First-principles data

r²SCAN+rVV10 predicts that OsTlOCl$_4$ [C2/m, monoclinic] (+3% biaxial strain in the (100) plane, other dimensions held) (remark: without LO-TO splitting) has a highest zone-center phonon frequency of 578 cm-1.